DFT results

We ran r²SCAN+rVV10 on RuCp2 adsorbed on bare GaAs(110) (molecular adsorbate, areal density 0.74 nm⁻²) and found that its minimum C-Ga distance between adsorbate C and surface Ga is 2.63 Å, its largest change in d(Ru–C) from the free to the adsorbed molecule is -0.016 Å and its largest-magnitude change in C-C bond length on adsorption (signed) is 0.014 Å.